Simulation summary

crystal & symmetry & system & observed & method & result \\
\hline
ordered GaTe$_{0.25}$Se$_{0.25}$S$_{0.5}$ & Cm & - & - & DFT (r2SCAN) & mass per unit volume 4.695 g/cm^3; nearest-neighbor distance averaged over all atoms 2.489 Å \\
spinel Ga$_2$MgO$_4$ & - & - & density = 5.298 g/cm³ (spinel, X-ray density), a = 8.28 Å (partly inverse spinel, inversion parameter 0.33) & DFT (PBEsol) & mass per unit volume 5.188 g/cm^3; nearest-neighbor distance averaged over all atoms 1.979 Å; unit-cell parameter a 8.355 Å; minimum pair distance r$_{min}$ around Ga sites 1.999 Å \\
AlMg$_3$ & Pm-3m & - & - & DFT (PBEsol) & mass per unit volume 2.010 g/cm^3; nearest-neighbor distance averaged over all atoms 3.078 Å; unit-cell parameter a 4.353 Å; mean Al-site bond distance (CN = 12) 3.078 Å \\
TaNb$_3$CN$_3$ & Pmm2 & - & - & DFT (r2SCAN) & mass per unit volume 9.812 g/cm^3; nearest-neighbor distance averaged over all atoms 2.192 Å; unit-cell parameter a 3.121 Å; length of lattice vector b 4.417 Å; lattice constant c 6.307 Å; mean Ta-site bond distance (CN = 6) 2.204 Å \\
K2AgCoF6 & Fm-3m & - & - & DFT (PBE) & mass per unit volume 3.798 g/cm^3; nearest-neighbor distance averaged over all atoms 2.208 Å; unit-cell parameter a 8.563 Å; mean Co-site bond distance (CN = 6) 1.956 Å \\
SnPbO2 & Cm & - & - & rev-vdW-DF2 & mass per unit volume 7.982 g/cm^3; nearest-neighbor distance averaged over all atoms 2.201 Å; unit-cell parameter a 5.098 Å; length of lattice vector b 4.803 Å; lattice constant c 12.17 Å; ∠(a, c) of the conventional cell 92.02 degrees \\
TiSiO$_4$ & P6$_3$mc & - & - & DFT (PBEsol) & mass per unit volume 1.865 g/cm^3; nearest-neighbor distance averaged over all atoms 1.662 Å; unit-cell parameter a 5.609 Å; lattice constant c 9.146 Å; mean Ti-site bond distance (CN = 4) 1.799 Å \\
In$_2$CuAgSe$_4$ & I-4 & - & - & DFT (PBEsol) & mass per unit volume 5.798 g/cm^3; nearest-neighbor distance averaged over all atoms 2.478 Å; unit-cell parameter a 5.892 Å; lattice constant c 11.83 Å; mean In-site bond distance (CN = 4) 2.618 Å \\
InAuMn$_2$ & P4/mmm & - & - & DFT (PBE) & mass per unit volume 10.13 g/cm^3; nearest-neighbor distance averaged over all atoms 2.779 Å; unit-cell parameter a 3.413 Å; lattice constant c 5.934 Å; mean In-site bond distance (CN = 10) 2.912 Å \\
TiW3N2 & Imm2 & - & - & DFT (r2SCAN) & mass per unit volume 14.47 g/cm^3; nearest-neighbor distance averaged over all atoms 2.116 Å; unit-cell parameter a 4.258 Å; length of lattice vector b 4.260 Å; lattice constant c 7.935 Å; mean W-site bond distance (CN = 3) 2.133 Å \\
Cs4SnS4 & P-43m & -0.75% uniaxial strain along [110] & - & DFT (PBE) & mass per unit volume 3.588 g/cm^3; nearest-neighbor distance averaged over all atoms 2.928 Å; d$_{min}$(S–first shell) 2.437 Å; longest S bond length in the first coordination shell 2.438 Å; average transverse strain 0.244 % \\
cubic In$_2$ZnS$_4$ & - & - & density = 4.74 g/cm³ (spinel, prepared at 40 kbar and 670 K, quenched), a = 10.59 Å (spinel, prepared at 40 kbar and 670 K, quenched) & DFT (PBEsol) & mass per unit volume 4.751 g/cm^3; nearest-neighbor distance averaged over all atoms 2.431 Å; unit-cell parameter a 10.58 Å; mean Zn-site bond distance (CN = 4) 2.362 Å \\
ordered Cd$_{0.5}$Zn$_{0.5}$In$_2$O$_4$ & F-43m & -1% (110) biaxial strain & - & DFT (PBEsol) & mass per unit volume 6.921 g/cm^3; nearest-neighbor distance averaged over all atoms 2.112 Å; d$_{min}$(Zn–first shell) 2.040 Å; longest Zn bond length in the first coordination shell 2.059 Å; out-of-plane strain ε$_⊥$ for the (110) orientation 1.023 % \\
ZnCuO$_2$ & Pmc2$_1$ & - & - & DFT (PBE) & mass per unit volume 5.491 g/cm^3; nearest-neighbor distance averaged over all atoms 1.987 Å; unit-cell parameter a 3.236 Å; length of lattice vector b 5.681 Å; lattice constant c 5.293 Å; mean O-site bond distance (CN = 4) 1.992 Å \\
Ta$_3$WN$_4$ & P2/m & - & - & DFT (PBE) & mass per unit volume 15.14 g/cm^3; nearest-neighbor distance averaged over all atoms 2.224 Å; unit-cell parameter a 5.017 Å; length of lattice vector b 2.909 Å; lattice constant c 5.885 Å; ∠(a, c) of the conventional cell 90.07 degrees \\
B$_4$Sb$_3$P & P-43m & - & - & DFT (PBE) & mass per unit volume 5.523 g/cm^3; nearest-neighbor distance averaged over all atoms 2.123 Å; unit-cell parameter a 5.094 Å; mean B-site bond distance (CN = 4) 2.210 Å \\